First-principles data

## nickel monoaluminide in Pm-3m, randomly distributed substitutional Re on Ni sites, Ni-site fraction 6%, overall site fraction 2.8/100
DFT (PBEsol) results
Fermi-level DOS per atom: 0.42 states/(eV atom)

## aluminum in Fm-3m, randomly distributed substitutional Zr on Al sites, N_defects/N_sites = 2.9/100
LDA on PBEsol geometries results
Fermi-level DOS per atom: 0.42 states/(eV atom)

## copper in Fm-3m, randomly distributed substitutional Ni on Cu sites, N_defects/N_sites = 25.0/100
DFT (PBEsol) results
Fermi-level DOS per atom: 0.49 states/(eV atom)

## tantalum in Im-3m, randomly distributed substitutional Mg on Ta sites, N_defects/N_sites = 6.0/100
LDA on PBEsol geometries results
Fermi-level DOS per atom: 1.1 states/(eV atom)

## Mo3Al in Pm-3n, free-standing 0.64 nm diameter [110] nanowire, 15 atoms per repeat, as Al4Mo11
PBEsol + non-self-consistent spin-orbit coupling on rescaled r²SCAN geometries results
Fermi-level DOS per atom: 0.718 states/(eV atom)

## amorphous-phase Ni72Al18C10, melt-quenched, ferromagnetic initial moments
LDA on PBEsol geometries results
remark: some light atoms bonded to each other; a learned potential made the glass
DOS(E_F): 0.70 states/(eV atom)

## OsSi in Pm-3m, free-standing 0.76 nm thick (111) film, 9 atomic layers, both faces Si-terminated
r2SCAN meta-GGA results
Fermi-level DOS per atom: 0.313 states/(eV atom)

## nickel monosilicide in Pnma, randomly distributed substitutional Cu on Ni sites, Ni-site fraction 12%, overall site fraction 6.2/100
r²SCAN on PBEsol geometries results
Fermi-level DOS per atom: 0.28 states/(eV atom)

## TaC in Fm-3m, randomly placed Mo atoms on Ta sites, 12.0 per 100 lattice sites, or 24% of the Ta sites
DFT (PBEsol) results
Fermi-level DOS per atom: 0.31 states/(eV atom)

## diplatinum silicide in I4/mmm, free-standing (112) slab, 0.2 nm thick,, number of atomic layers N = 1
r2SCAN meta-GGA results
Fermi-level DOS per atom: 0.376 states/(eV atom)

## iridium monosilicide in Pnma, unsupported Ø 0.86 nm nanowire with [001] axial orientation, made, 26 atoms per unit cell, composition Ir13Si13
r2SCAN meta-GGA results
Fermi-level DOS per atom: 0.404 states/(eV atom)

## MoSi2 in I4/mmm, antisite disorder, long-range order parameter 0.50, where 1 is ordered and 0 random, begun with parallel moments
DFT (PBEsol) results
remark: run without spin, though such a defect may be magnetic; the lattice partly rebuilt itself on relaxing; a cell changed shape, which a film might not allow; relaxed without spin
Fermi-level DOS per atom: 0.38 states/(eV atom)
energy per atom relative to the perfect crystal: 0.438 eV/atom

## copper dialuminide in I4/mcm, randomly distributed substitutional Ir on Cu sites, Cu-site fraction 36%, overall site fraction 11.9/100
LDA on PBEsol geometries results
Fermi-level DOS per atom: 0.39 states/(eV atom)

## Nb in Im-3m, randomly placed interstitial N atoms, 6.0 per 100 lattice sites
LDA on PBEsol geometries results
Fermi-level DOS per atom: 1.1 states/(eV atom)

## ruthenium aluminide in Pm-3m, randomly distributed substitutional Rh on Ru sites, Ru-site fraction 12%, overall site fraction 6.1/100
LDA on PBEsol geometries results
Fermi-level DOS per atom: 0.74 states/(eV atom)

## amorphous-phase Ni72Al18O10, melt-quenched, ferromagnetic initial moments
r²SCAN on PBEsol geometries results
remark: its elements have begun to separate, so it may depend on the cell's size; this functional tends to overestimate metals' moments; a learned potential made the glass
DOS(E_F): 0.86 states/(eV atom)

## Pt2Al3 in P-3m1, free-standing (0001) slab, 3.11 nm thick,, 30 atomic layers thick, Al surface and Pt subsurface layers on each side, 0.97 Å apart before relaxation
PBEsol on rescaled r²SCAN geometries results
Fermi-level DOS per atom: 0.196 states/(eV atom)

## rhodium in Fm-3m, randomly distributed substitutional S on Rh sites, N_defects/N_sites = 12.0/100
LDA on PBEsol geometries results
remark: many defects may have changed form on relaxing; not fully relaxed
Fermi-level DOS per atom: 1.2 states/(eV atom)

## molybdenum in Im-3m, randomly distributed substitutional Cu on Mo sites, N_defects/N_sites = 12.0/100
r²SCAN on PBEsol geometries results
Fermi-level DOS per atom: 0.62 states/(eV atom)

## titanium monosilicide in Pnma, unsupported Ø 1.02 nm nanowire with [010] axial orientation, made, 20 atoms per unit cell, composition Ti10Si10
r2SCAN meta-GGA results
remark: magnetic here, unlike the bulk, perhaps spuriously; another spin state competes
Fermi-level DOS per atom: 0.275 states/(eV atom)

## scandium trialuminide in Pm-3m, randomly distributed substitutional In on Al sites, Al-site fraction 33%, overall site fraction 25.0/100
r²SCAN on PBEsol geometries results
Fermi-level DOS per atom: 0.33 states/(eV atom)

## iridium in Fm-3m, randomly distributed substitutional V on Ir sites, N_defects/N_sites = 2.9/100
LDA on PBEsol geometries results
Fermi-level DOS per atom: 0.88 states/(eV atom)

## cobalt aluminide in Pm-3m, randomly distributed substitutional Al on Co sites, 11.8 per 100 lattice sites, i.e. 24% of the Co sublattice, ferromagnetic initialization
LDA on PBEsol geometries results
Fermi-level DOS per atom: 0.59 states/(eV atom)

## IrAl in Pm-3m, randomly distributed substitutional Si on Al sites, Al-site fraction 12%, overall site fraction 6.1/100
LDA on PBEsol geometries results
remark: a cell changed shape, which a film might not allow
Fermi-level DOS per atom: 0.28 states/(eV atom)

## ditantalum silicide in I4/mcm, free-standing (100) slab, 0.72 nm thick,, atomic layers: 7, termination: Si on both faces
r2SCAN meta-GGA results
Fermi-level DOS per atom: 0.671 states/(eV atom)

## OsAl in Pm-3m, free-standing (111) slab, 1.82 nm thick,, atomic layers: 21, termination: Al on both faces
r2SCAN meta-GGA results
Fermi-level DOS per atom: 0.744 states/(eV atom)

## Zr4Al3 in P6/mmm, randomly placed Al vacancies, 6.2 per 100 lattice sites, or 14% of the Al sites
LDA on PBEsol geometries results
Fermi-level DOS per atom: 0.69 states/(eV atom)

## molybdenum phosphide in P-6m2, free-standing (11-20) slab, 1.13 nm thick,, 7 layers of atoms, upper face decorated with ordered fluorine adatoms at an areal density of 5.6 nm⁻²
RPBE on rescaled r²SCAN geometries results
remark: functionals differ widely on its moments
N(E_F) per atom of the conductor: 0.685 states/(eV atom)

## iron disilicide in P4/mmm, antisite mixing between the sublattices, degree of long-range order 0.74 on a scale from 0 (random) to 1 (ordered), ferromagnetic initial guess
r²SCAN on PBEsol geometries results
remark: not fully relaxed; this functional tends to overestimate metals' moments
Fermi-level DOS per atom: 0.31 states/(eV atom)
energy per atom relative to the perfect crystal: 0.209 eV/atom

## platinum dialuminide in Fm-3m, antisite mixing between the sublattices, degree of long-range order η = 0.00, 1 for perfect order, 0 for a random alloy
LDA on PBEsol geometries results
remark: the lattice partly rebuilt itself on relaxing; a cell changed shape, which a film might not allow
Fermi-level DOS per atom: 0.29 states/(eV atom)
energy per atom relative to the perfect crystal: 0.246 eV/atom

## amorphous Rh65Ta35, melt-quenched
LDA on PBEsol geometries results
remark: a learned potential made the glass
DOS(E_F): 0.68 states/(eV atom)

## W in Im-3m, free-standing 1.12 nm thick (110) film, 5 atomic layers, with 7 N atoms/nm² adsorbed in an ordered layer on the top face
r2SCAN meta-GGA results
N(E_F) per atom of the conductor: 0.561 states/(eV atom)